[r2SCAN+rVV10] boron oxide-II: formation energy from the elements = -2.6 eV/atom; vs expt.: B2O3 (phase not stated): formation enthalpy = -1273 kJ/mol (298 K)
[r²SCAN] chalcopyrite cadmium tin phosphide: effective mass of electrons = 0.08 m₀; vs expt.: electron mass = 0.035 m_e (density-of-states)